DFT-PBEsol run on monoclinic scandium(III) sulfide (Sc2S3) (P21/m) finished: lowest optical-branch frequency at the BZ center (negative for an imaginary mode) = 79.80 cm^-1, orientation-averaged phonon thermal conductivity at 300 K = 4.548 W/(m K), κl,avg (300 K, no isotope scattering) = 4.560 W/(m K)
SOGGA11 run on tetragonal calcium ruthenium silicide CaRuSi2 (P4/mmm) finished: elastic tensor component C13 = 74.70 GPa, elastic tensor component C33 = 157.8 GPa, elastic tensor component C44 = 41.49 GPa, polycrystalline Poisson's ratio ν (Hill average) = 0.315, longitudinal sound speed in the polycrystalline material = 5.486 km s⁻¹, isotropic aggregate VS = 2.851 km s⁻¹
DFT-PBEsol run on orthorhombic Mo-Au compound MoAu (Pmmn) finished: calculated bandgap = 0.0 eV
PET-OMAD-S (machine-learned potential) run on tetragonal Ba-In-Zn compound Ba3In2Zn (P4/mmm) finished: Voigt–Reuss–Hill shear modulus = 13.68 GPa, Hill-averaged Young's modulus = 34.62 GPa, elastic tensor component C11 = 32.37 GPa, elastic tensor component C12 = 19.37 GPa, elastic tensor component C13 = 19.51 GPa, elastic tensor component C33 = 41.94 GPa
r²SCAN+D3(BJ) run on monoclinic Re2MoS5Se (Cm) finished: average volume per atom = 18 Å³/atom
rVV10 run on triclinic BeZnI3Br (P1) finished: bulk modulus = 12 GPa
DFT-PBEsol run on rhombohedral Ga3AlN3As (R3m) finished: formation energy = -0.4 eV per atom
vdW-DF3-opt1 run on monoclinic Na2CdGeSe3S (Cm) finished: average electron effective mass = 0.41 m_0
DFT-r2SCAN run on monoclinic sodium europium bismuth sulfide Na3EuBi2S6 (C2/m) finished: mean density of states in a window of roughly ±0.4 eV centred on EF = 0.395 states/eV per atom, spin polarization near EF = 48.03 %, Voigt–Reuss–Hill shear modulus = 22.96 GPa, Hill-averaged Young's modulus = 58.61 GPa, largest atomic spin magnetic moment = 6.388 Bohr magnetons, ΔH_mix relative to NaEuS2 (R-3m) and NaBiS2 (R-3m) = -1.234 meV atom⁻¹
DFT-HSE06 run on orthorhombic hafnium tin bismuth antimonide Hf4Sn2Bi3Sb3 (Fmm2) finished: mean density of states in a window of roughly ±0.4 eV centred on EF = 0.299 states/eV per atom, ΔH_mix relative to Hf2SnSb3 (P-4m2) and Hf2SnBi3 (P-4m2) = 28.27 meV atom⁻¹
DFT-PBEsol run on tetragonal Ca-Mg-Li compound CaMgLi (I4mm) finished: elastic tensor component C13 = 17.46 GPa, elastic tensor component C33 = 32.03 GPa, elastic tensor component C44 = 17.26 GPa, directionally averaged bare plasma frequency = 4.649 eV, Drude ħω_p (ab-plane component) = 4.790 eV, unscreened plasma frequency along c = 4.353 eV
DFT-PBEsol run on orthorhombic ordered Zr0.5Hf0.5GeO4 (Immm), pressurized to 5 GPa finished: average volume per atom = 11 Å³/atom
vdW-DF-cx run on BaSrHf3S8 (Cm) (remark: doubtful: it includes the strain energy of another functional's geometry) finished: formation energy = -1.9 eV per atom
RPA@PBEsol run on tetragonal Co-Pd-Al compound Co2PdAl3 (P4/mmm) (remark: doubtful: it includes the strain energy of another functional's geometry) finished: formation energy = -0.6 eV per atom
DFT-r2SCAN run on hexagonal Y-Zn compound YZn5 (P6/mmm) finished: mean density of states in a window of roughly ±0.2 eV centred on EF = 0.287 states/eV per atom, directionally averaged bare plasma frequency = 5.395 eV, Drude ħω_p (ab-plane component) = 5.107 eV, unscreened plasma frequency along c = 5.929 eV, ρ × λ (directional average) = 13.91 10⁻¹⁶ Ω m², ab-plane ρ × λ = 14.56 10⁻¹⁶ Ω m²
DFT-PBEsol run on hexagonal molybdenum gallium carbide Mo2GaC (P-6m2) finished: lowest optical-branch frequency at the BZ center (negative for an imaginary mode) = 118.9 cm^-1, ρab (phonon-limited, 300 K) = 19.99 uOhm cm, phonon contribution to the c-axis resistivity at 300 K = 53.35 uOhm cm, electron-phonon coupling constant λ = 0.516, electron mean free path at 300 K = 4.966 nm
r²SCAN+rVV10 run on HfVS2Te2 (P-6m2) finished: net magnetization = 0.2 μB per atom
MS-B86bl run on tetragonal molybdenum iron silicide MoFe3Si2 (P4/mmm), uniaxial [001] strain of -0.8% finished: average volume per atom = 11 Å³/atom
DFT-PBEsol run on triclinic Au4Se4Br3F (P1) finished: direction-averaged hole mass mh (harmonic mean) = 2.280 m_0, Voigt–Reuss–Hill shear modulus = 6.88 GPa, Hill-averaged Young's modulus = 17.85 GPa, polycrystalline Poisson's ratio ν (Hill average) = 0.297, longitudinal sound speed in the polycrystalline material = 1.863 km s⁻¹
rev-vdW-DF2 run on BiSeCl (R3m) finished: formation energy = -0.7 eV per atom
DFT-PBEsol run on tetragonal barium tungstate, (001) biaxial strain, ε = -1% finished: energy difference ΔE with respect to the unstrained lattice = 1.165 meV atom⁻¹, average in-plane stress (tensile positive) = -1.149 GPa
LDA+U+SOC run on cubic Sc-Mn-Co compound ScMnCo4 (F-43m), lattice parameters set to YMnCo4 values finished: mean density of states in a window of roughly ±0.2 eV centred on EF = 1.302 states/eV per atom, largest atomic spin magnetic moment = 3.442 Bohr magnetons, maximum absolute local orbital moment = 0.091 Bohr magnetons
PBEsol+DMFT run on PtNi3Al4 (Cmmm) finished: maximum dynamically screened moment of a d shell in the paramagnetic state = 0.050 Bohr magnetons, maximum short-time (τ = 0) d-shell moment = 0.931 Bohr magnetons, effective mass enhancement = 1.125
DFT (LDA) run on hexagonal Ir-Cu compound IrCu3 (P-6m2) finished: mean density of states in a window of roughly ±0.2 eV centred on EF = 0.622 states/eV per atom